| formula | space group | method | D(E) averaged from about 0.4 eV below to about 0.4 eV above E<sub>F</sub> [states/eV per atom] | degree of spin polarisation around E<sub>F</sub> [%] | Γ-point frequency of the computational cell's topmost phonon branch [cm^-1] |
|---|---|---|---|---|---|
| rock-salt chromium nitride | Fm-3m | r2SCAN | 0.483 | 84.15 | 494.9 |